Computed values

Formula & Symmetry & Case & Method & Remark & Result \\
\hline
In-Ga-Zn oxide (amorphous, 1:1:2 metal atomic ratio) & - & Ga atom (neighbours O at 1.79, 1.85, 1.86 and 1.90 Å; nearest metal In at 2.99 Å; 2.53 Å from the defect) at interstitial H (charge +1; as a hydroxyl; nearest metals Ga at 2.5 Å, In at 2.7 Å, Zn at 2.7 Å, Zn at 2.7 Å and Zn at 2.9 Å) & r2SCAN ΔSCF & not checked against measurements; a learned potential made the glass; without the cell's charged background, about 0.2 eV higher per unit of positive charge & Ga 2p core-level binding energy shift relative to the Ga average in the defect-free film 0.41 eV \\
In-Ga-O in the amorphous phase (In:Ga at. ratio 1:5) & - & Ga atom (with a share of the trapped electrons; neighbours O at 1.90, 1.91 and 1.92 Å; H at 2.17 Å; nearest metal Ga at 2.38 Å; 1.44 Å from the defect) at an O vacancy holding one H (charge -1; as H on metal; the missing O was bonded to 1 In and 2 Ga; nearest metals Ga at 1.4 Å, Ga at 1.6 Å, In at 2.4 Å, Ga at 2.8 Å and Ga at 3.4 Å) & r2SCAN ΔSCF & not checked against measurements; a learned potential made the glass; metals trap two of the electrons, and in HSE06 such forms are almost never as stable as charge +1; without the cell's charged background, about 0.2 eV higher per unit of positive charge & Ga 2p core-level binding energy shift relative to the Ga average in the defect-free film -0.56 eV \\
In-Ga-Zn oxide (amorphous, 2:3:1 metal atomic ratio) & - & Ga atom (neighbours O at 1.82, 1.82, 1.90 and 1.92 Å; nearest metal Ga at 2.65 Å; 3.52 Å from the defect) at an O vacancy (charge +2; the missing O was bonded to 2 Ga and 1 Zn; nearest metals Ga at 2.0 Å, Zn at 2.1 Å, Zn at 2.7 Å, Ga at 3.2 Å and Ga at 3.2 Å) & LAK ΔSCF on r2SCAN geometries & not checked against measurements; a learned potential made the glass; includes a lasting rearrangement of the glass; without the cell's charged background, about 0.2 eV higher per unit of positive charge & Ga 2p core-level binding energy shift relative to the Ga average in the defect-free film 0.76 eV \\
glassy Ga2O3 & - & Ga atom (neighbours O at 1.87, 1.93, 1.93, 1.95 and 1.97 Å; nearest metal Ga at 2.86 Å), quenched sample no. 8, free of defects & LAK ΔSCF on r2SCAN geometries & not checked against measurements; a learned potential made the glass & Ga 2p core-level binding energy shift relative to the Ga average in the defect-free film -0.10 eV \\
amorphous In-Ga-Zn oxide (In:Ga:Zn = 3:1:2) & - & Ga atom (with a share of the trapped electrons; neighbours O at 1.91, 1.91 and 1.93 Å; nearest metal Zn at 2.42 Å; 1.98 Å from the defect) at an O vacancy holding one H (charge -1; as H on metal; the missing O was bonded to 1 In, 1 Ga and 2 Zn; nearest metals Ga at 2.0 Å, Zn at 2.1 Å, Zn at 2.1 Å, In at 2.5 Å and Ga at 3.3 Å) & HSE06 ΔSCF on r2SCAN geometries & not checked against measurements; a learned potential made the glass; it may ionize in a larger cell; metals trap two of the electrons, and in HSE06 such forms are almost never as stable as charge +1; without the cell's charged background, about 0.2 eV higher per unit of positive charge & Ga 2p core-level binding energy shift relative to the Ga average in the defect-free film -0.68 eV \\
In-Ga-O in the amorphous phase (In:Ga at. ratio 2:1) & - & metal with a share of the trapped electrons at an O vacancy (charge 0) & r2SCAN ΔSCF & not checked against measurements; a learned potential made the glass; some sites may ionize in a larger cell; some sites aren't minima in HSE06; some sites include a lasting rearrangement of the glass & mean Ga 2p core-level binding-energy shift over 16 Ga sites (relative to the Ga mean in the defect-free film) -0.41 eV; ΔE_B(Ga 2p) relative to the Ga average in the defect-free film (minimum of 16 Ga sites) -0.87 eV; highest Ga 2p core-level shift among 16 Ga sites, relative to the mean Ga 2p binding energy of the defect-free film 0.08 eV; 1σ width of the Ga 2p core-level shift (CLS) distribution for the 16 sites where that species is Ga 0.26 eV; average Ga 2p chemical shift for gallium bonded to 3 O (12 sites, relative to the mean gallium binding energy in the defect-free film) -0.41 eV; average Ga 2p chemical shift for gallium bonded to 4 O (4 sites, relative to the mean gallium binding energy in the defect-free film) -0.39 eV \\
low-density a-InGaZnO4 model with ρ = 5.24 g·cm⁻³ & - & metal with a share of the trapped electrons at an O vacancy (charge 0) & LAK ΔSCF on r2SCAN geometries & not checked against measurements; a learned potential made the glass; some sites aren't minima in HSE06; some sites include a lasting rearrangement of the glass & mean Ga 2p core-level binding-energy shift over 26 Ga sites (relative to the Ga mean in the defect-free film) -0.35 eV; ΔE_B(Ga 2p) relative to the Ga average in the defect-free film (minimum of 26 Ga sites) -0.69 eV; highest Ga 2p core-level shift among 26 Ga sites, relative to the mean Ga 2p binding energy of the defect-free film 0.14 eV; 1σ width of the Ga 2p core-level shift (CLS) distribution for the 26 sites where that species is Ga 0.24 eV \\
amorphous Al2O3 on an amorphous InGa3Zn2O8 substrate & - & Ga atom (bonded to 4 O at 1.92 to 2.09 Å and 1 Zn at 2.56 Å; 1.6 Å from the defect's centre; 5.4 Å into the amorphous InGa3Zn2O8 from the interface) at an O vacancy (charge 0; 6.5 Å into the amorphous InGa3Zn2O8 from the interface) in a stack & HSE06 ΔSCF & atoms' shifts narrowly missed their lab check; one small model of the interface & E_B(Ga 2p, with defect) − E_B(Ga 2p, same atom without defect) -0.52 eV \\
In-Ga-Zn oxide (amorphous, 4:1:1 metal atomic ratio) & - & Ga atom (neighbours O at 1.80, 1.83 and 1.90 Å; H at 1.69 Å; nearest metal Zn at 2.87 Å; 1.6 Å from the defect) at an O vacancy holding one H (charge +1; as H on metal; the missing O was bonded to 2 In, 1 Ga and 1 Zn; nearest metals Ga at 1.6 Å, Zn at 2.1 Å, In at 2.4 Å, In at 2.5 Å and Ga at 3.2 Å) & LAK ΔSCF on r2SCAN geometries & not checked against measurements; a learned potential made the glass; without the cell's charged background, about 0.2 eV higher per unit of positive charge & Ga 2p core-level binding energy shift relative to the Ga average in the defect-free film 0.07 eV \\
wurtzite GaN & P63mc & Cd on Ga's site, charge -1, atom: Ga with 4 N at 1.89 to 1.96 Å, 3.2 Å from the defect & HSE06 ΔSCF on r2SCAN geometries & such values missed their lab check, which had only other elements & Ga 2p BE shift vs. pristine crystal -0.52 eV \\
amorphous In-Ga oxide (In:Ga = 1:2) & - & Ga atom (neighbours O at 1.87, 1.96, 1.97 and 2.00 Å; H at 1.70 Å; nearest metal Ga at 3.04 Å; 1.7 Å from the defect) at an O vacancy holding one H (charge -1; as H on metal; the missing O was bonded to 3 In and 1 Ga; nearest metals Ga at 1.8 Å, In at 2.2 Å, In at 2.4 Å, In at 2.7 Å and Ga at 2.8 Å) & LAK ΔSCF on r2SCAN geometries & not checked against measurements; a learned potential made the glass; metals trap two of the electrons, and in HSE06 such forms are almost never as stable as charge +1; includes a lasting rearrangement of the glass; without the cell's charged background, about 0.2 eV higher per unit of positive charge & Ga 2p core-level binding energy shift relative to the Ga average in the defect-free film 0.36 eV \\
amorphous In-Ga oxide (In:Ga = 3:1) & - & metal with a share of the trapped electrons at interstitial H (charge -1; with two electrons trapped on metals) & HSE06 ΔSCF on r2SCAN geometries & not checked against measurements; a learned potential made the glass; without the cell's charged background, about 0.2 eV higher per unit of positive charge; some sites may ionize in a larger cell; some sites aren't minima in HSE06; some sites include a lasting rearrangement of the glass; most sites are probably less stable than at charge +1 & mean Ga 2p core-level binding-energy shift over 8 Ga sites (relative to the Ga mean in the defect-free film) -0.50 eV; ΔE_B(Ga 2p) relative to the Ga average in the defect-free film (minimum of 8 Ga sites) -0.99 eV; highest Ga 2p core-level shift among 8 Ga sites, relative to the mean Ga 2p binding energy of the defect-free film -0.16 eV \\
In-Ga-O in the amorphous phase (In:Ga at. ratio 1:1) & - & Ga atom (with a share of the trapped electrons; neighbours O at 1.89 and 2.03 Å; H at 1.70 Å; nearest metal In at 2.64 Å; 1.53 Å from the defect) at an O vacancy holding one H (charge -1; as H on metal; the missing O was bonded to 3 In and 1 Ga; nearest metals Ga at 1.5 Å, In at 2.4 Å, In at 2.4 Å, In at 2.5 Å and Ga at 3.6 Å) & HSE06 ΔSCF on r2SCAN geometries & not checked against measurements; a learned potential made the glass; it may ionize in a larger cell; metals trap two of the electrons, and in HSE06 such forms are almost never as stable as charge +1; without the cell's charged background, about 0.2 eV higher per unit of positive charge & Ga 2p core-level binding energy shift relative to the Ga average in the defect-free film -0.18 eV \\
HfO2/GaAs(110) & - & Ga atom (bonded to 1 O at 2.04 Å and 3 As at 2.42 to 2.49 Å; 2.4 Å from the defect's centre; 1.1 Å into the GaAs from the interface) at an As dangling bond (backed by three Ga) (charge -1; 0.7 Å into the GaAs from the interface) in a stack & HSE06 ΔSCF & atoms' shifts narrowly missed their lab check; one small model of the interface & shift in the gallium 2p core-electron binding energy from its mean inside the pristine GaAs -0.17 eV \\
Ga-Zn-O in the amorphous phase (Ga:Zn at. ratio 2:1) & - & Ga atom (with a share of the trapped electrons; neighbours O at 1.89, 1.90 and 2.06 Å; nearest metal Ga at 2.43 Å; 1.8 Å from the defect) at an O vacancy (charge 0; the missing O was bonded to 3 Ga; nearest metals Ga at 1.3 Å, Ga at 1.8 Å, Ga at 2.9 Å, Zn at 3.4 Å and Ga at 3.5 Å) & LAK ΔSCF on r2SCAN geometries & not checked against measurements; a learned potential made the glass; includes a lasting rearrangement of the glass & Ga 2p core-level binding energy shift relative to the Ga average in the defect-free film -0.48 eV \\
In-Ga-Zn oxide (amorphous, 1:3:6 metal atomic ratio) & - & Ga atom (with a share of the trapped electrons; neighbours O at 1.86, 1.88 and 1.90 Å; nearest metal Zn at 2.45 Å; 1.64 Å from the defect) at an O vacancy (charge 0; the missing O was bonded to 1 Ga and 3 Zn; nearest metals Zn at 1.5 Å, Ga at 1.6 Å, Zn at 2.0 Å, Zn at 2.7 Å and Zn at 3.5 Å) & HSE06 ΔSCF on r2SCAN geometries & not checked against measurements; a learned potential made the glass & Ga 2p core-level binding energy shift relative to the Ga average in the defect-free film -0.62 eV \\
amorphous In-Ga-Zn oxide (In:Ga:Zn = 2:1:2) & - & Ga atom (neighbours O at 1.84, 1.97, 1.99 and 2.19 Å; H at 1.56 Å; nearest metal Ga at 3.07 Å; 1.56 Å from the defect) at an O vacancy with one H 2.9 Å away (charge -1; as H on metal; the missing O was bonded to 2 Ga and 1 Zn; the metals nearest to the vacant site are In at 2.1 Å, In at 2.1 Å, Zn at 2.2 Å, Zn at 3.3 Å and Ga at 3.4 Å) & LAK ΔSCF on r2SCAN geometries & not checked against measurements; a learned potential made the glass; it may ionize in a larger cell; metals trap two of the electrons, and in HSE06 such forms are almost never as stable as charge +1; includes a lasting rearrangement of the glass; without the cell's charged background, about 0.2 eV higher per unit of positive charge & Ga 2p core-level binding energy shift relative to the Ga average in the defect-free film 0.06 eV \\
SiO2 on polar-face GaN & - & Ga atom (bonded to 2 O at 1.83 to 2.06 Å and 2 N at 1.90 Å; 2.0 Å from the defect's centre; 0.8 Å into the GaN from the interface at the Ga face (0001) of GaN) at an N vacancy (charge +3; 1.3 Å into the GaN from the interface at the Ga face (0001) of GaN) in a stack & PBEsol ΔSCF on HSE06 geometries & atoms' shifts narrowly missed their lab check; one small model of the interface; includes a wider rearrangement of the stack; atoms move off their sites; not converged with the cell's size & E_B(Ga 2p, with defect) − E_B(Ga 2p, same atom without defect) 1.95 eV; contribution of initial-state effects to the gallium 2p XPS shift compared with the same atom without the defect 1.94 eV \\
In-Ga-Zn oxide (amorphous, 1:2:1 metal atomic ratio) & - & Ga atom (with a share of the trapped electrons; neighbours O at 1.87, 1.90 and 1.98 Å; nearest metal In at 2.66 Å; 1.6 Å from the defect) at an O vacancy (charge 0; the missing O was bonded to 1 In and 2 Ga; nearest metals Ga at 1.6 Å, In at 1.9 Å, Ga at 2.4 Å, Zn at 2.8 Å and In at 3.6 Å) & HSE06 ΔSCF on r2SCAN geometries & not checked against measurements; a learned potential made the glass & Ga 2p core-level binding energy shift relative to the Ga average in the defect-free film -0.45 eV \\
Al2O3/Al0.25Ga0.75N(0001) & - & Ga atom (bonded to 3 N at 1.92 to 1.95 Å and 1 S at 2.26 Å; bonded to the added S; 1.7 Å into the Al0.25Ga0.75N from the interface at the N face (000-1) of Al0.25Ga0.75N) at an N dangling bond (backed by two Ga and one Al) with S in place of the N (charge 0; 0.6 Å into the Al0.25Ga0.75N from the interface at the N face (000-1) of Al0.25Ga0.75N) in a stack & HSE06 ΔSCF & atoms' shifts narrowly missed their lab check; one small model of the interface; the glass has partly ordered & E_B(Ga 2p, with defect) − E_B(Ga 2p, same atom without defect) 0.07 eV \\
Si3N4 on polar-face Al0.25Ga0.75N & - & Ga atom (bonded to 3 N at 1.95 to 2.07 Å and 1 Si at 2.40 Å; 1.8 Å from the defect's centre; 0.6 Å into the Al0.25Ga0.75N from the interface at the metal face (0001) of Al0.25Ga0.75N) at an N vacancy (charge -1; 1.2 Å into the amorphous Si3N4 from the interface at the metal face (0001) of Al0.25Ga0.75N) in a stack & PBEsol ΔSCF on HSE06 geometries & atoms' shifts narrowly missed their lab check; one small model of the interface & shift in the gallium 2p core-electron binding energy from its mean inside the pristine Al0.25Ga0.75N -0.66 eV; Ga 2p initial-state shift with respect to the average binding energy in the interior of the Al0.25Ga0.75N without the defect -0.36 eV; total Ga 2p BE shift minus its initial-state part (ref. mean line inside defect-free Al0.25Ga0.75N) -0.30 eV \\
amorphous Al2O3 on an amorphous InGaZnO4 substrate & - & Ga atom (bonded to 4 O at 1.82 to 1.92 Å; 2.3 Å from the defect's centre; 1.2 Å into the amorphous InGaZnO4 from the interface) at an O vacancy with added H and F (charge +2; 0.6 Å into the amorphous InGaZnO4 from the interface) in a stack & HSE06 ΔSCF & atoms' shifts narrowly missed their lab check; one small model of the interface; includes a wider rearrangement of the stack; an unsure alignment & Ga 2p core-level shift with respect to the mean binding energy in the interior of a-InGaZnO4 without the defect 0.84 eV \\
Ga-Zn-O in the amorphous phase (Ga:Zn at. ratio 1:2) & - & nearest metal to an H on metal at an O vacancy holding one H (charge +1) & HSE06 ΔSCF on r2SCAN geometries & not checked against measurements; a learned potential made the glass; without the cell's charged background, about 0.2 eV higher per unit of positive charge; some sites include a lasting rearrangement of the glass & mean Ga 2p core-level binding-energy shift over 16 Ga sites (relative to the Ga mean in the defect-free film) 0.27 eV; ΔE_B(Ga 2p) relative to the Ga average in the defect-free film (minimum of 16 Ga sites) -0.12 eV; highest Ga 2p core-level shift among 16 Ga sites, relative to the mean Ga 2p binding energy of the defect-free film 0.70 eV; Ga 2p core-level shift (CLS) from the mean Ga 2p binding energy of the defect-free film, averaged over the 13 sites with 3 O and 1 H nearest neighbours 0.27 eV; Ga 2p core-level shift (CLS) from the mean Ga 2p binding energy of the defect-free film, averaged over the 3 sites with 4 O and 1 H nearest neighbours 0.25 eV; mean Zn 2p core-level binding-energy shift over 5 Zn sites (relative to the Zn mean in the defect-free film) 0.27 eV \\
Ga-Zn-O in the amorphous phase (Ga:Zn at. ratio 1:1) & - & Ga atom (with a share of the trapped electrons; neighbours O at 1.85, 1.96 and 2.31 Å; nearest metal Zn at 2.47 Å; 2.63 Å from the defect) at an O vacancy holding one H (charge -1; as H on metal; the missing O was bonded to 2 Ga and 1 Zn; nearest metals Ga at 1.9 Å, Zn at 2.1 Å, Ga at 2.6 Å, Zn at 3.0 Å and Zn at 3.1 Å) & LAK ΔSCF on r2SCAN geometries & not checked against measurements; a learned potential made the glass; metals trap two of the electrons; without the cell's charged background, about 0.2 eV higher per unit of positive charge & Ga 2p core-level binding energy shift relative to the Ga average in the defect-free film -0.17 eV \\